First-principles data

Calculations on Al3B5P8 (Pmm2, orthorhombic) with rev-vdW-DF2 yield a computed smallest direct gap of 1.030 eV.
With PBE, we obtain for LaOH (Fddd, orthorhombic) a bulk modulus of 83 GPa.
Calculations on Ge2Si4C (Cm, monoclinic) (-2% biaxial strain in the (010) plane) with LDA yield a longest distance from Ge to its first shell of neighbours of 2.377 Å and a strain normal to the (010) plane of 1.181 %.
Calculations on Ga2Al2N3P (Cm, monoclinic) with MACE-MPA-0 (machine-learned potential) yield a formation energy of -0.64 eV/atom.